First-principles data

| crystal | symmetry | system | method | remark | result |
|---|---|---|---|---|---|
| wurtzite GaN alloyed with Y at 33.3% of the cation sites | - | (0001) film at +3% biaxial strain, one quasi-random Ga32Y16N48 cell | r²SCAN+rVV10 | - | mean basal-plane Born effective charge of Ga (⊥ c) 2.76 e; mean transverse (Born) effective charge Z*T of Ga for displacement and polarization along c 2.79 e; mean basal-plane Born effective charge of Y (⊥ c) 3.14 e; mean transverse (Born) effective charge Z*T of Y for displacement and polarization along c 3.57 e; mean basal-plane Born effective charge of N (⊥ c) -2.89 e; mean transverse (Born) effective charge Z*T of N for displacement and polarization along c -3.05 e |
| bare TiN(100) slab | - | reaction GaMe3 → C3H8Ga* + H* (by C-H scission, on the surface's metal atoms; GaMe3 = trimethylgallium), 1.16 nm² cell, gas at 10 Pa | transition-state theory on r²SCAN+rVV10 | this method missed its lab check on sticking probabilities | activation energy for reaction out of the adsorbed state from the Arrhenius equation at 250 °C 1.70 eV; log10 of the pre-exponential factor for the reaction from the adsorbed state in s⁻¹ at 250 °C 12.8; log10 k_fwd (k_fwd in s⁻¹, adsorbed reactant) at 250 °C -3.6; log10 kr (reverse reaction, kr in s⁻¹) at 250 °C 5.0; lg of the reactive collision probability at the surface at 250 °C -8.3 |
| α-quartz SiO2(0001) with 9.7 geminal silanols per nm² | - | ordered monolayer of the silanetriol C11H26O3Si (O-H* + R-Si(OH)3 → O-Si(OH)2R* + H2O, R = undecyl), 4.87 molecules per nm², 1 per cell | r²SCAN+rVV10 on rev-vdW-DF2 geometries | this kind of calculation missed its lab check; such changes were mostly too negative; the silanes aren't cross-linked; includes a rearrangement of the surface | coating-induced vacuum level shift without band bending -1.32 eV |
| an extra Al atom in amorphous WO3 | - | Fermi level at mid-gap | HSE06 on r²SCAN geometries | not checked against measurements; a learned potential made the glass | equilibrium charge state 3 e |
| monoclinic gallium(III) oxide | - | vacancy–Sn complex (v(Ga)–Sn(Ga)), charge -2, on the Ga site with 4 O at 1.84 to 1.87 Å, atom: O with 2 Ga at 1.83 to 1.93 Å and 1 Sn at 2.06 Å, 1.9 Å from the defect | PBEsol ΔSCF on r²SCAN geometries | such values missed their lab check | O 1s core-level shift relative to the same site in the perfect crystal -0.98 eV; O 1s core-level binding energy shift relative to the average over O sites in the perfect crystal -0.87 eV |
| wurtzite AlN with Ca on 16.7% of the cation sites and Zr on 16.7% of the cation sites | - | (0001) film at +3% biaxial strain, one quasi-random Al32Ca8Zr8N48 cell, single domain | r²SCAN+rVV10 | - | piezoelectric tensor component e33 at fixed internal coordinates -0.36 C/m2; e33, ionic part 2.91 C/m2; C33 (clamped-ion) 336 GPa |
| β-Si3N4(0001) with 6.0 OH and 6.0 NH per nm², carrying the product of O-H* + MoCl5 → O-MoCl4* + HCl | - | reaction MoCl4* + H2 → MoHCl3* + HCl, 1.50 nm² cell | r²SCAN+rVV10 | the precursor's own reaction is doubtful; the slab has a lower form | bond distance of the new Mo-H bond in the final state 1.67 angstrom |
| amorphous indium gallium zinc oxide with an atomic ratio of In:Ga:Zn = 3:2:1 | - | Ga atom (bonded to 4 O; 3.72 Å from the defect) at an O vacancy (charge 0; the missing O was bonded to 2 In and 1 Ga; nearest metals In at 1.7 Å, In at 1.8 Å, Ga at 2.4 Å, In at 3.0 Å and Ga at 3.4 Å) | DFT-r2SCAN | not checked against measurements; a learned potential made the glass; with the core hole its sign may differ | initial-state contribution to the Ga 1s binding energy shift from the average over Ga atoms in the defect-free film 0.01 eV; Ga 1s BE shift (initial state only, same atom, defective minus pristine) -0.05 eV |
| formation of the MoF₄⁺/Cl⁻ ion pair in electron collisions with free MoF₄Cl molecules | - | - | PBE0-D3(BJ)//ωB97X-D3(BJ) | not checked against measurements | thermodynamic threshold energy at 0 K 8.61 eV |
| MgO | Fm-3m | interstitial Na | r²SCAN with HSE06 band edges | a lower state may be missing | most positive stable charge state 1 e; lower limit of the stable charge states 0.00 e |
| atomic N adsorbed on Ru(0001) precovered with 7.9 F per nm² | - | 1.02 nm² cell | RPBE//rev-vdW-DF2 | the same calculation in rev-vdW-DF2 missed its lab check on clean surfaces | formation energy referenced to gas-phase NH₃ and H₂ 0.60 eV; change in E_ads with respect to the pristine surface (positive = less strongly bound) 0.55 eV |
| reaction ZrOF(g) + e⁻ → ZrO(g) + F⁻(g) | - | - | B2GP-PLYP-D3(BJ)//ωB97X-D3(BJ) | not checked against measurements; a ground state's spin is unsure | thermodynamic threshold energy at 0 K 2.95 eV |